Compound & Symmetry & Case & Theory & Remark & Result \\
\hline
zinc- and zirconium-codoped wurtzite AlN, with 8.33% and 8.33% of cation sites occupied, respectively & - & (0001)-oriented film at +2% biaxial strain, single Al$_{40}$Zn$_{4}$Zr$_{4}$N$_{48}$ special quasirandom structure, monodomain & DFT-LDA & not checked against measurements & elastic constant C$_{11}$ 325 GPa; elastic constant C$_{12}$ 125 GPa; elastic constant C$_{13}$ 119 GPa; elastic constant C$_{33}$ 253 GPa; elastic constant C$_{44}$ 109 GPa \\
amorphous Ga-Zn oxide (Ga:Zn = 1:1) & - & Zn atom (neighbours O at 1.87, 1.92 and 1.97 Å; nearest metal Ga at 2.90 Å; 2.08 Å from the defect) at an O vacancy (charge +1; the missing O was bonded to 1 Ga and 2 Zn; nearest metals Ga at 1.8 Å, Zn at 2.1 Å, Zn at 2.2 Å, Ga at 2.9 Å and Ga at 3.3 Å) & LAK on r2SCAN geometries & not checked against measurements; a learned potential made the glass; the isotropic part lacks core polarization; this form is never the stable one in HSE06 & Fermi contact term a$_{iso}$ for ⁶⁷Zn 169 MHz; ⁶⁷Zn hyperfine tensor eigenvalue closest to zero 159 MHz; intermediate-magnitude principal component of the zinc-67 hyperfine interaction 161 MHz; principal ⁶⁷Zn hyperfine coupling constant of largest magnitude 187 MHz \\
4H-SiC & - & iridium in an interstitial position ($\mathrm{Ir_{i}}$), spin-polarized, total moment 1 μB at charge state +2 and 0 μB at charge state +1, not the lowest-energy structure but a metastable one at charge state +2 & HSE06 hybrid DFT & one charge is never the lowest (negative U); such energies were too low in their lab check & vertical luminescence energy for conduction-band electron capture, initial defect charge +2 2.39 eV; vertical photoionization energy for hole emission from charge state +2 0.75 eV \\
amorphous InGaZnO$_{4}$ & - & O atom (neighbours Ga at 1.81 Å (which has 4 O), In at 2.14 Å (5 O), In at 2.60 Å (6 O); 2.55 Å from the defect) at interstitial H (charge -1; as H on metal; nearest metals Ga at 1.6 Å, In at 2.1 Å, In at 2.7 Å, Zn at 3.3 Å and In at 3.4 Å) & r2SCAN ΔSCF & not checked against measurements; a learned potential made the glass; usually not the lowest form at this charge; without the cell's charged background, about 0.2 eV higher per unit of positive charge & O 1s XPS binding energy shift vs. the mean over O atoms in the defect-free film -0.87 eV \\
gas-phase reaction of RhCl(CO) with H$_{2}$ giving the oxidative-addition product RhH$_{2}$Cl(CO) & - & - & transition-state theory with Eckart tunneling on PW6B95-D3(BJ)//ωB97X-D3(BJ) & the same calculation in ωB97M-V missed its lab check on rates; spin-contaminated; needs a change of spin, so may be far slower; may be far slower at low pressure & log10 of the HPL rate coefficient (cm³ molecule⁻¹ s⁻¹) on the singlet PES at 100 °C -11.3; log10 of the HPL rate coefficient (cm³ molecule⁻¹ s⁻¹) on the singlet PES at 200 °C -10.7; log10 of the HPL rate coefficient (cm³ molecule⁻¹ s⁻¹) on the singlet PES at 300 °C -10.3; log10 of the HPL rate coefficient (cm³ molecule⁻¹ s⁻¹) on the singlet PES at 400 °C -10.0 \\
fluorinated (111) surface of cubic bixbyite In$_{2}$O$_{3}$ with 3.4 bridging F atoms per nm² & - & surface F atom (bonded to 2 In; 0.3 Å below the surface's top heavy atom; one of 3 alike) & r2SCAN+rVV10 & - & d$_{min}$(F–In) 2.21 angstrom; longest F–In bond length 2.29 angstrom \\
inward diffusion of Si at the Al/Ni-terminated NiAl(110) surface & - & 1.4 Si atoms/nm², from its most stable site on the surface to that 2.15 to 4.3 Å deep & RPBE on rescaled rev-vdW-DF2 geometries & not checked against measurements & zero-point-exclusive overall barrier height 3.73 eV \\
Si$_{2}$N$_{2}$O & Cmc2$_{1}$ & antimony dopant on a silicon site ($\mathrm{Sb_{Si}}$), lowest-energy structure taken separately for each charge & HSE06 hybrid DFT & not checked against measurements & lowest of the three principal elastic dipole components, charge -1, Fermi level pinned to the VBM (positive = lattice dilation) 2.6 eV; elastic dipole P$_{mid}$ (intermediate eigenvalue, positive for outward expansion of the crystal), charge -1, E$_{F}$ = VBM 14.1 eV; most positive principal value of the elastic dipole tensor for charge state -1, Fermi level pinned at the VBM (positive for an expansive defect) 26.7 eV \\
Al substitution for Si at the (112)[1$\bar{1}$0] symmetric tilt GB in C11b-type WSi$_{2}$ & - & Si-site substitution, d = 2.8 Å from the GB plane, GB area per solute 0.82 nm² & r2SCAN meta-GGA & not checked against measurements & solute binding energy relative to a substitutional site in bulk WSi$_{2}$, negative if bound -0.09 eV \\
MoP & P$\bar{6}$m2 & isolated 0.84 nm thick (10$\bar{1}$0) slab, 6 atomic planes, asymmetric terminations, P-terminated upper surface with an ordered array of 9.7 H adatoms per nm², 300 K, current parallel to [1$\bar{2}$10] & RPBE on rescaled r2SCAN geometries & not checked against measurements & ballistic conductance per unit width G/W 6.76 G₀/nm; G$_{ballistic}$/A 0.619 ×10¹⁵ S/m²; specific ballistic conductance (G/A) divided by its bulk value 1.03; conductivity relative to bulk at the same constant relaxation time 0.612; ballistic conductance ratio G/G$_{clean}$ (same crystallographic direction) 0.880 \\
diamond cubic Si & Fd$\bar{3}$m & hydrogen–palladium defect pair ($\mathrm{H_{i}}$–$\mathrm{Pd_{Si}}$), spin state with total moment 0 μB for defect charge +1 and 1 μB for defect charge 0 & DD-r2SCAN & such values missed their lab check & vertical luminescence energy for conduction-band electron capture, initial defect charge +1 0.62 eV; vertical absorption energy for exciting an electron from the defect at charge 0 to the conduction band 0.87 eV; classical (Franck-Condon) emission energy for radiative hole capture at charge 0 0.28 eV; vertical photoionization energy for hole emission from charge state +1 0.53 eV \\
methyl-functionalized amorphous SiO$_{2}$ (model of SiOCH) with 2.8 Si-CH$_{3}$/nm² and 1.4 OH/nm² & - & reaction O-H* + MoO2Br2 → O-MoOBr2(OH)*, surface cell area 1.45 nm² & r2SCAN+rVV10 & not checked against measurements; one patch of a glass that a learned potential made; the slab may have a lower form & reaction energy from the separated reactants to the adsorbed products -0.50 eV \\